DFT results

1. amorphous InGaZnO4, O atom (bonded to 2 In, 1 Ga and 1 Zn at 1.89 to 2.30 Å), defect-free, quenched sample 1: r²SCAN (remark: such values missed their lab check; a learned potential made the glass) quadrupole coupling C_Q of ¹⁷O -2.76 MHz, field-gradient asymmetry η 0.73